{"compound": "MgHf12PbGe4C6", "space_group": "No. 174", "method": "r2SCAN", "shear modulus μ [GPa]": 99, "tensile modulus [GPa]": 241}
{"compound": "Cr2W3O12", "space_group": "No. 60", "method": "r2SCAN", "shear modulus μ [GPa]": 36, "tensile modulus [GPa]": 86}
{"compound": "Ag2Hg2SiSe3S2", "space_group": "P1", "method": "LDA", "shear modulus μ [GPa]": 15, "tensile modulus [GPa]": 42}
{"compound": "ZrMnSi", "space_group": "No. 129", "method": "r2SCAN", "shear modulus μ [GPa]": 91, "tensile modulus [GPa]": 221}
{"compound": "Heusler Ru2TaGa", "method": "r2SCAN", "shear modulus μ [GPa]": 137, "tensile modulus [GPa]": 350}
{"compound": "ScNiPd4Pt8", "space_group": "No. 2", "method": "r2SCAN", "shear modulus μ [GPa]": 70, "tensile modulus [GPa]": 190}
{"compound": "CoAl3O6", "space_group": "No. 8", "method": "r2SCAN", "shear modulus μ [GPa]": 111, "tensile modulus [GPa]": 282}
{"compound": "HfTi2TaNbC4N", "space_group": "Cm", "method": "r2SCAN", "shear modulus μ [GPa]": 208, "tensile modulus [GPa]": 501}
{"compound": "Hf3InGaB3", "space_group": "P321", "method": "r2SCAN", "shear modulus μ [GPa]": 82, "tensile modulus [GPa]": 209}
{"compound": "TeSeO5", "space_group": "No. 2", "method": "r2SCAN+D4", "shear modulus μ [GPa]": 29, "tensile modulus [GPa]": 70}
{"compound": "titania", "space_group": "No. 12", "method": "r2SCAN+U", "shear modulus μ [GPa]": 70, "tensile modulus [GPa]": 184, "observed": "TiO2 (phase not stated): Young's modulus 283 GPa (298 K, isotropic average from single-crystal elastic constants); TiO2 (rutile, P42/mnm): shear modulus 110 GPa (298 K)"}
{"compound": "NaLa7Bi7IO32", "space_group": "No. 3", "method": "r2SCAN", "shear modulus μ [GPa]": 44, "tensile modulus [GPa]": 117}
{"compound": "OsIr3", "space_group": "No. 194", "method": "r2SCAN", "shear modulus μ [GPa]": 155, "tensile modulus [GPa]": 412}
{"compound": "Ba2OsO6", "space_group": "No. 225", "method": "r2SCAN", "shear modulus μ [GPa]": 26, "tensile modulus [GPa]": 69}
{"compound": "Mo6Os7Ir2N3", "space_group": "No. 8", "method": "r2SCAN", "shear modulus μ [GPa]": 213, "tensile modulus [GPa]": 539}
{"compound": "Cd2AlTaO6", "space_group": "No. 14", "method": "r2SCAN", "shear modulus μ [GPa]": 103, "tensile modulus [GPa]": 267}
{"compound": "Ga3Zr8Si5Te8", "space_group": "No. 6", "method": "r2SCAN", "shear modulus μ [GPa]": 33, "tensile modulus [GPa]": 78}
{"compound": "Hf2Ta6N9", "space_group": "No. 38", "method": "r2SCAN", "shear modulus μ [GPa]": 142, "tensile modulus [GPa]": 361}
{"compound": "Ho5Tm3Ir2Ga2", "space_group": "No. 216", "method": "r2SCAN", "shear modulus μ [GPa]": 33, "tensile modulus [GPa]": 86}
{"compound": "Zn3Si2P2Se4", "space_group": "No. 122", "method": "r2SCAN", "shear modulus μ [GPa]": 38, "tensile modulus [GPa]": 94}
{"compound": "yttrium diselenide", "space_group": "No. 129", "method": "r2SCAN", "shear modulus μ [GPa]": 38, "tensile modulus [GPa]": 100}
{"compound": "Nb2OsAl3", "space_group": "No. 194", "method": "LDA", "shear modulus μ [GPa]": 103, "tensile modulus [GPa]": 263}
{"compound": "Cu3Al", "space_group": "No. 139", "method": "r2SCAN", "shear modulus μ [GPa]": 41, "tensile modulus [GPa]": 113, "observed": "Cu3Al (bcc, Im-3m): Young's modulus 81.4 GPa (polycrystal, 873 K)"}
{"compound": "RbZr5ON5", "space_group": "No. 11", "method": "r2SCAN", "shear modulus μ [GPa]": 113, "tensile modulus [GPa]": 282}
{"compound": "Ca2NdAg2", "space_group": "No. 127", "method": "r2SCAN", "shear modulus μ [GPa]": 18, "tensile modulus [GPa]": 47}
{"compound": "Zn3BN3", "space_group": "No. 194", "method": "r2SCAN", "shear modulus μ [GPa]": 42, "tensile modulus [GPa]": 115}
{"compound": "MgCoGe", "space_group": "P4/nmm", "method": "r2SCAN", "shear modulus μ [GPa]": 57, "tensile modulus [GPa]": 141}
{"compound": "Mn5Co4Au4Sn", "space_group": "No. 65", "method": "r2SCAN", "shear modulus μ [GPa]": 59, "tensile modulus [GPa]": 156}
{"compound": "WRe2Ge", "space_group": "No. 225", "method": "r2SCAN", "shear modulus μ [GPa]": 61, "tensile modulus [GPa]": 170}
{"compound": "Al2Si2Se7", "space_group": "No. 5", "method": "r2SCAN", "shear modulus μ [GPa]": 18, "tensile modulus [GPa]": 44}
{"compound": "KTi4O3N2", "space_group": "No. 166", "method": "r2SCAN+rVV10", "shear modulus μ [GPa]": 119, "tensile modulus [GPa]": 297}
{"compound": "TiP-type zirconium monoarsenide", "method": "r2SCAN", "shear modulus μ [GPa]": 71, "tensile modulus [GPa]": 179}